First-principles data

Within r2SCAN, grain-boundary Ru in bcc Mo, S3 (111)[1-10] symmetric tilt boundary (one solute atom per 0.69 nm²) (remark: this method missed its lab check) is found to have a solute segregation energy to the lowest-energy site from a substitutional site in bulk Mo (negative if bound) of -1.18 eV.